Simulation summary

At the DFT-r2SCAN level, Tl3CaCd2F9 (P-3m1) shows a r2SCAN gap without the coupling of 4.67 eV.
According to DFT-r2SCAN, Al2Te5 (I4/m) has a r2SCAN gap without the coupling of 1.48 eV.